Calculated properties

compound, symmetry, theory, result
MnIn2Zr2S6, C2/m, r2SCAN meta-GGA, elastic stiffness C46 1.7 GPa
K3NaTe4, Immm, r2SCAN+rVV10, enthalpy of formation -0.90 eV/atom